Computed values

isolated Ti adatom at a close-packed step edge of Ir(100) by transition-state theory on RPBE with r2SCAN+rVV10's prefactor (remark: the same calculation in r2SCAN+rVV10 missed its lab check on barriers) → terrace hopping rate per path at 25 °C 0.0026 s⁻¹, terrace hopping rate per path at 100 °C 2.8 s⁻¹, terrace hopping rate per path at 250 °C 8300 s⁻¹, terrace hopping rate per path at 400 °C 690000 s⁻¹
lone Mg adatom at a square-microfaceted A step on Ti(0001) by transition-state theory on PBEsol (remark: the same calculation in r2SCAN+rVV10 missed its lab check on barriers; only a scale, as the barrier is under 3 kT) → terrace hopping rate per path at 25 °C 9.6e+11 s⁻¹, terrace hopping rate per path at 100 °C 1.2e+12 s⁻¹, terrace hopping rate per path at 250 °C 1.6e+12 s⁻¹, terrace hopping rate per path at 400 °C 1.9e+12 s⁻¹
lone aluminum adatom at a B step on Al(111) whose edge has magnesium in every second site by transition-state theory on RPBE with r2SCAN+rVV10's prefactor (remark: the same calculation in r2SCAN+rVV10 missed its lab check on barriers; the added element's arrangement is assumed) → terrace hopping rate per path at 25 °C 1.1e+11 s⁻¹
a single Zn adatom at a close-packed step of Nb(110) by transition-state theory on r2SCAN+rVV10 with PBEsol's prefactor (remark: this method missed its lab check on barriers; the program warned about an electronic state; the slab's magnetism may be an artefact; only a scale, as the barrier is under 3 kT) → terrace hopping rate per path at 400 °C 1.2e+11 s⁻¹
a single Zn adatom at a B step (with a triangular microfacet) of Au(111) by transition-state theory on RPBE with r2SCAN+rVV10's prefactor (remark: the same calculation in r2SCAN+rVV10 missed its lab check on barriers; only a scale, as the barrier is under 3 kT) → terrace hopping rate per path at 100 °C 9.7e+10 s⁻¹, terrace hopping rate per path at 250 °C 2.3e+11 s⁻¹, terrace hopping rate per path at 400 °C 3.7e+11 s⁻¹
a single Zn adatom at a B step (with a triangular microfacet) of Rh(111) by transition-state theory on PBEsol (remark: the same calculation in r2SCAN+rVV10 missed its lab check on barriers; only a scale, as the barrier is under 3 kT) → terrace hopping rate per path at 250 °C 1.6e+11 s⁻¹, terrace hopping rate per path at 400 °C 2.8e+11 s⁻¹
single Au adatom at a close-packed step of fcc Co(100) by transition-state theory on RPBE (remark: the same calculation in r2SCAN+rVV10 missed its lab check on barriers) → terrace hopping rate per path at 25 °C 1.8e+06 s⁻¹, terrace hopping rate per path at 100 °C 2.7e+07 s⁻¹, terrace hopping rate per path at 250 °C 6.1e+08 s⁻¹, terrace hopping rate per path at 400 °C 3.4e+09 s⁻¹
lone Co adatom at a square-microfaceted A step on Re(0001) by transition-state theory on RPBE with r2SCAN+rVV10's prefactor (remark: the same calculation in r2SCAN+rVV10 missed its lab check on barriers; functionals disagree on its spin) → terrace hopping rate per path at 25 °C 1.2e+07 s⁻¹, terrace hopping rate per path at 100 °C 1.5e+08 s⁻¹, terrace hopping rate per path at 250 °C 2.6e+09 s⁻¹, terrace hopping rate per path at 400 °C 1.2e+10 s⁻¹